We ran r2SCAN on orthorhombic Au1 P2 [Cmmm, no. 65] and found that its wavelength of the reflectance dip is 450 nm and its R at the reflectance dip is 34 %.
We ran r2SCAN on hexagonal Ga5 La3 Ni1 [P-62m, no. 189] and found that its wavelength of the reflectance dip is 740 nm and its R at the reflectance dip is 56 %.
We ran r2SCAN on tetragonal Ca1 Rh2 Sn1 [P4/mmm, no. 123] and found that its wavelength of the reflectance dip is 660 nm and its R at the reflectance dip is 54 %.
We ran r2SCAN+rVV10 on rhombohedral Hf2 Sb1 Se2 [R-3m, no. 166] and found that its wavelength of the reflectance dip is 670 nm and its R at the reflectance dip is 32 %.
We ran r2SCAN+U on tetragonal Mn1 Nb1 O4 [I-4m2, no. 119] and found that its wavelength of the reflectance dip is 600 nm and its R at the reflectance dip is 14 %.
When Fe2Co3Ge [P-3m1] is calculated with r2SCAN, the wavelength of the reflectance dip is 410 nm and the R at the reflectance dip is 51 %.
When orthorhombic In2 Ni1 Tb1 [Cmcm, no. 63] is calculated with r2SCAN, the wavelength of the reflectance dip is 460 nm and the R at the reflectance dip is 46 %.
When tetragonal Ca1 Ge6 Ir4 [I-42m, no. 121] is calculated with r2SCAN, the wavelength of the reflectance dip is 410 nm and the R at the reflectance dip is 45 %.
We ran r2SCAN on hexagonal Sb3 Sc3 Zr2 [P6₃/mcm, no. 193] and found that its wavelength of the reflectance dip is 400 nm and its R at the reflectance dip is 36 %.
When Sc5AsSe4 [Immm] is calculated with r2SCAN, the wavelength of the reflectance dip is 550 nm and the R at the reflectance dip is 11 %.
We ran r2SCAN on tetragonal Cu5 Mg1 Sc4 [P4/mmm, no. 123] and found that its wavelength of the reflectance dip is 430 nm and its R at the reflectance dip is 34 %.
We ran r2SCAN on NiCu3 [Pm-3m] and found that its wavelength of the reflectance dip is 650 nm and its R at the reflectance dip is 60 %.
When tetragonal Ba1 Ca2 Ni1 Sr1 [P4/mmm, no. 123] is calculated with r2SCAN, the wavelength of the reflectance dip is 570 nm and the R at the reflectance dip is 47 %.
We ran r2SCAN on monoclinic Al3 Au2 Mg2 [C2/m, no. 12] and found that its wavelength of the reflectance dip is 520 nm and its R at the reflectance dip is 61 %.
We ran r2SCAN on Co3GaN [Pm-3m] and found that its wavelength of the reflectance dip is 420 nm and its R at the reflectance dip is 38 %.
When hexagonal Cu1 La1 P1 [P-6m2, no. 187] is calculated with r2SCAN, the wavelength of the reflectance dip is 420 nm and the R at the reflectance dip is 36 %.